DFT results

BCBF in No. 8; r2SCAN; formation enthalpy: -3.34 eV per atom
CuAu-ordered copper aluminum disulfide, evaluated at temperature T = 300 K; r2SCAN; phonon frequency at 50% of cumulative κ_lat (grain size 100 nm): 80 cm-1; phonon frequency at 90% of cumulative κ_lat (grain size 100 nm): 195 cm-1
BaAsSe2 in No. 5; r²SCAN+rVV10 (remark: has imaginary modes; without LO-TO splitting); highest Γ-point phonon frequency: 256 cm-1
MgGaRhO4 in P4122; r2SCAN; Mg-projected mean phonon frequency: 337 cm-1; Ga-projected mean phonon frequency: 236 cm-1; Rh-projected mean phonon frequency: 267 cm-1; O-projected mean phonon frequency: 487 cm-1
ordered In0.125Ga0.875Sb in No. 216; r²SCAN+rVV10; pressure coefficient of the highest-frequency mode: 5.1 cm-1/GPa; −d ln ω_max/d ln V: 1.25; smallest Gruneisen parameter of phonon modes at 50 cm-1 and above: -1.8; bulk modulus: 54 GPa
LaMo(PO4)2 in No. 164; r²SCAN+U (remark: has imaginary modes); minimum phonon frequency (negative if imaginary): -67 cm-1; maximum phonon frequency: 1199 cm-1; frequency of the highest longitudinal optical (LO) mode at the Γ point: 1164 cm-1
CaMnSi2O6 in No. 15, evaluated at temperature T = 300 K; r²SCAN+U; phonon frequency at which cumulative κ_lat reaches 50% of the total: 88 cm-1; phonon frequency at which cumulative κ_lat reaches 90% of the total: 316 cm-1
BaSrMgP2 in No. 36; r²SCAN+rVV10 and r²SCAN; C44: 23.6 GPa; C55: 34.7 GPa; C66: 27.9 GPa
zinc-blende CdTe in F-43m; r²SCAN and r²SCAN+rVV10 (remark: signs depend on the cell's orientation); electronic contribution to the Pockels coefficient r41: -4.96 pm/V
delafossite LuAgO2, free carriers (electrons); r²SCAN with spin–orbit coupling; thermoelectric power at 900 K and a carrier density of 1e+18 cm⁻³: -573 μV/K; thermoelectric power at 900 K and a carrier density of 1e+19 cm⁻³: -376 μV/K; thermoelectric power at 900 K and a carrier density of 1e+20 cm⁻³: -190 μV/K; thermoelectric power at 900 K and a carrier density of 1e+21 cm⁻³: -63 μV/K
strontium metaborate in No. 14, evaluated at temperature T = 600 K; r2SCAN; cubic anharmonic force as a percentage of the harmonic force at classical thermal displacements: 15; percentage of the inverse lifetime of heat-carrying phonons due to four-phonon collisions: 9; tunnelling contribution as a percentage of thermal conductivity: 18
Tl4ThTe4 in No. 12, evaluated at temperature T = 300 K; r²SCAN+rVV10; κ_lat: 0.44 W/m·K; isotope-pure lattice thermal conductivity (LTC): 0.44 W/m·K; lattice thermal conductivity at a grain size of 100 nm: 0.37 W/m·K; lattice contribution to the thermal diffusivity: 0.39 mm²/s; heat capacity at constant volume (Cv): 1.13 MJ/(m³ K); heat-capacity-weighted anharmonic linewidth-to-frequency ratio in percent: 5.5
Ba3Lu4O9 in No. 155, hole-type charge carriers; r²SCAN with spin–orbit coupling (remark: The holes are so heavy that they may hop rather than move in bands, which the calculation assumes); thermoelectric power at 900 K and a carrier density of 1e+18 cm⁻³: 858 μV/K; thermoelectric power at 900 K and a carrier density of 1e+19 cm⁻³: 660 μV/K; thermoelectric power at 900 K and a carrier density of 1e+20 cm⁻³: 462 μV/K; thermoelectric power at 900 K and a carrier density of 1e+21 cm⁻³: 265 μV/K
CaZrO3 in R-3; r2SCAN; ion-clamped dielectric constant: 3.82; ε0 − ε∞: 10.4; n: 1.95; birefringence magnitude: 0.130; R (below Eg): 0.104; electronic contribution to the polarizability: 7.90 Å³ per formula unit; vs lab value: CaZrO3 (orthorhombic perovskite, Pnma): refractive index = 2.05 (at 589 nm, least principal value)
Ag2In2GeSe6 in No. 9; r²SCAN with spin–orbit coupling (remark: The undoped crystal's own electrons and holes change the coefficient by 10 μV/K or more up to 10¹⁹ per cm³ at 900 K, and the second set's often at heavier doping and lower temperature too. Those values, of which some even have their sign reversed, hang on the gap, and on giving electrons and holes the same relaxation time. r2SCAN usually makes a gap too narrow. HSE06 gives these bands a gap of 1.34 eV); intrinsic Seebeck coefficient at 600 K with DOS scattering: -667 μV/K; intrinsic Seebeck coefficient at 900 K with DOS scattering: -435 μV/K
Ba2CaAg2S4 in No. 12, evaluated at temperature T = 300 K; r²SCAN+rVV10; cubic anharmonic force as a percentage of the harmonic force at classical thermal displacements: 23; percentage of the inverse lifetime of heat-carrying phonons due to four-phonon collisions: 17; tunnelling contribution as a percentage of thermal conductivity: 14